[r2SCAN+rVV10] clean W(110), (cyclopentadienyl)tris(dimethylamido)hafnium adsorbed on a full inhibitor layer of 1,2,4-triazole (bound by triazole → C2H3N3*; 2.7 per nm²), less one molecule per cell,, A = 1.48 nm² per cell: shortest distance from the molecule's C to the surface's W = 2.14 Å, height of the precursor's Hf above the undisturbed layer's top heavy atom = 2.1 Å, net Bader charge of the adsorbed molecule = -1.00 e